## 3C-GaP, gap: name G₀W₀ from r²SCAN gap 2.419 direct_gap 2.902, wavelength: 589
Independent particles on r2SCAN's bands results
photon energy at α = 1 × 10⁴ cm⁻¹: 2.94 eV
static refractive index in the independent-particle approximation: 2.95
experiment: refractive index 3.3 (at 1-2 THz)